Calculations on KCaP [P4/nmm] with DFT-r2SCAN yield a ΔE_f of -0.97 eV/atom.
Calculations on Si7Ti4Zn [I-4m2] with DFT-r2SCAN yield a ΔE_f of -0.51 eV/atom.
With DFT-r2SCAN, we obtain for Mo2NbTi2 [R-3m] a ΔE_f of -0.11 eV/atom.
Calculations on AlNi3O6 [R3] with DFT-r2SCAN yield a ΔE_f of -1.59 eV/atom.